1. GaNi6V (P4/mmm, #123): r2SCAN volume-normalized absorption cross section of a small nanosphere in water (400–700 nm) 11 μm²/μm³, volume-normalized absorption cross section of a small nanosphere in water (700–1350 nm) 2.0 μm²/μm³
2. MoRhCu (Imm2): r2SCAN volume-normalized absorption cross section of a small nanosphere in water (400–700 nm) 8.6 μm²/μm³, volume-normalized absorption cross section of a small nanosphere in water (700–1350 nm) 3.9 μm²/μm³
3. Ag7Cu2 (I4/mmm, #139): r2SCAN volume-normalized absorption cross section of a small nanosphere in water (400–700 nm) 39 μm²/μm³, volume-normalized absorption cross section of a small nanosphere in water (700–1350 nm) 0.47 μm²/μm³
4. AuAgTeS3 (P2_1/m, #11): r2SCAN volume-normalized absorption cross section of a small nanosphere in water (400–700 nm) 9.4 μm²/μm³, volume-normalized absorption cross section of a small nanosphere in water (700–1350 nm) 2.5 μm²/μm³
5. Pd2Rh3Ca8 (Cmmm, #65): r2SCAN volume-normalized absorption cross section of a small nanosphere in water (400–700 nm) 31 μm²/μm³, volume-normalized absorption cross section of a small nanosphere in water (700–1350 nm) 6.6 μm²/μm³
6. Ru5NbTi6 (Immm, #71): r2SCAN volume-normalized absorption cross section of a small nanosphere in water (400–700 nm) 8.8 μm²/μm³, volume-normalized absorption cross section of a small nanosphere in water (700–1350 nm) 4.4 μm²/μm³
7. La2Ru2Ir3B4 (Fmmm): r2SCAN volume-normalized absorption cross section of a small nanosphere in water (400–700 nm) 12 μm²/μm³, volume-normalized absorption cross section of a small nanosphere in water (700–1350 nm) 5.4 μm²/μm³
8. AlZn (Cm, #8): r2SCAN volume-normalized absorption cross section of a small nanosphere in water (400–700 nm) 4.9 μm²/μm³, volume-normalized absorption cross section of a small nanosphere in water (700–1350 nm) 0.97 μm²/μm³
9. Bi4Pd4Sr3 (Immm, #71): r2SCAN+rVV10 volume-normalized absorption cross section of a small nanosphere in water (400–700 nm) 21 μm²/μm³, volume-normalized absorption cross section of a small nanosphere in water (700–1350 nm) 9.6 μm²/μm³
10. C6H8FeN10O2S2 (C2/c, #15): r2SCAN+rVV10 volume-normalized absorption cross section of a small nanosphere in water (400–700 nm) 5.2 μm²/μm³, volume-normalized absorption cross section of a small nanosphere in water (700–1350 nm) 0.23 μm²/μm³
11. BiIn4Mg3 (C2/m, #12): r2SCAN volume-normalized absorption cross section of a small nanosphere in water (400–700 nm) 6.2 μm²/μm³, volume-normalized absorption cross section of a small nanosphere in water (700–1350 nm) 1.6 μm²/μm³
12. IrNi3Si2 (Pmc2_1, #26): r2SCAN volume-normalized absorption cross section of a small nanosphere in water (400–700 nm) 14 μm²/μm³, volume-normalized absorption cross section of a small nanosphere in water (700–1350 nm) 4.6 μm²/μm³